At the r2SCAN+rVV10 level, Zn_1 on Cu(100) shows an energy change on exchange with a surface atom of 0.257 eV.
At the DFT (PBEsol) level, a single W adatom on two layers of pseudomorphic Cu on Rh(111) (remark: a lower site may have been missed; the adatom is metastable, as it's lower once it enters or rearranges the surface; it's partly embedded in the top layer; functionals disagree on its spin; the added element's arrangement is assumed) shows an energy change on exchange with a surface atom of -1.980 eV.
At the DFT (PBEsol) level, a single Co adatom on Ta(110) covered by one pseudomorphic Ru layer (remark: it's partly embedded in the top layer; functionals disagree on its spin; the clean slab's structure differs between functionals; the added element's arrangement is assumed) shows an energy change on exchange with a surface atom of 0.396 eV.
According to r2SCAN+rVV10, W/Al(111) (single adatom, 3% biaxial tensile strain) (remark: functionals disagree on its spin) has an energy change on exchange with a surface atom of -2.535 eV.